First-principles data

When V_Ag^{0} (6-fold site) in Ca3Ag4Al7 (P-1) (28-atom cell) is calculated with rMS-RPBEl, the density of states within about 0.4 eV of the Fermi level is 0.378 states/eV per atom. When In_Au^{0} (10-fold site) in Au4In2Sb (P21/m) (28-atom cell) is calculated with PBEsol, the density of states within about 0.4 eV of the Fermi level is 0.403 states/eV per atom. When Ga substituting for Au in Au3Cu2Zn3 (P-62m) (1 in 9) is calculated with r²SCAN, the density of states within about 0.4 eV of the Fermi level is 0.266 states/eV per atom. When As_Ta in TaPd (P4/nmm) (1 in 16) is calculated with r2SCAN+SOC, the density of states within about 0.4 eV of the Fermi level is 0.499 states/eV per atom. When Co2AlSi2 (P-3m1) is calculated with r2SCAN+SOC, the density of states within about 0.4 eV of the Fermi level is 0.318 states/eV per atom. When Hf_V (13-fold site) in V2P (Pnma) (1 in 16) is calculated with r²SCAN, the density of states within about 0.4 eV of the Fermi level is 0.719 states/eV per atom. We ran LDA on As substituting for Sn in A15 V3Sn (Pm-3n) (1 in 8) and found that its density of states within about 0.4 eV of the Fermi level is 1.314 states/eV per atom. When Ta2Ru5Al3 (P-1) is calculated with HSE06, the density of states within about 0.4 eV of the Fermi level is 0.304 states/eV per atom.